DFT results

formula, symmetry, case, functional, result
PtIrW2, Pmm2, uniaxial [010] strain of +2%, r²SCAN, maximum distance from Ir to its first-shell neighbors 2.821 Å; ⟨ε⊥⟩ -0.463 %
PtIrGe2, Pmn2_1, under 12 GPa, r²SCAN, maximum distance from Ir to its first-shell neighbors 3.009 Å; volume strain εV -5.530 %
Cu3Ir, Cmmm, under 4 GPa, r²SCAN, maximum distance from Ir to its first-shell neighbors 2.669 Å; volume strain εV -1.922 %
MoFeIr2B2, Pmn21, +1% biaxial strain in the (010) plane, PBEsol, maximum distance from Ir to its first-shell neighbors 2.249 Å; lattice strain perpendicular to the (010) planes -1.339 %
IrWO4, Cmmm, uniaxial [010] strain of -2.4%, LDA, maximum distance from Ir to its first-shell neighbors 2.001 Å; ⟨ε⊥⟩ 0.574 %
NbRu2IrO8, Imm2, at 2.5 GPa, r²SCAN, maximum distance from Ir to its first-shell neighbors 1.992 Å; volume strain εV -0.910 %
IrRu3, Pmm2, (010)-plane biaxial strain: -1.5%, r²SCAN, maximum distance from Ir to its first-shell neighbors 2.678 Å; lattice strain perpendicular to the (010) planes 0.796 %
IrPdSi2, Pmn21, +3% biaxial strain in the (001) plane, r²SCAN, maximum distance from Ir to its first-shell neighbors 2.966 Å; lattice strain perpendicular to the (001) planes -2.482 %